{"formula": "bare Mo(110)", "case": "reaction MoO2Cl2 → MoO2Cl* + Cl* at a full inhibitor layer of N,N-dimethylaniline (bound by PhNMe2 → C8H10N* + ½ H2; 2.0 per nm²), 1.54 nm² cell, gas at 10 Pa", "xc": "transition-state theory on rev-vdW-DF2//r2SCAN+rVV10", "remark": "not checked against measurements; a higher saddle may lie on the way; from a constrained structure, not a true saddle; the product can fall back, so it assumes a further step that takes 1 s; with estimated vibrations", "log10 of the net rate per site in s⁻¹, ignoring competing reactions (250 °C)": -8.6, "log10 of the net rate per site in s⁻¹, ignoring competing reactions (400 °C)": -6.7, "log10 of the net rate per site in s⁻¹, ignoring competing reactions (550 °C)": -5.5}
{"formula": "Ru ad-cluster of 6 atoms on Cu(100)", "case": "unreacted with the surface", "xc": "r2SCAN+rVV10", "remark": "this method missed its lab check", "energy of the heaped or upright form less the flat-lying form [eV]": 1.15}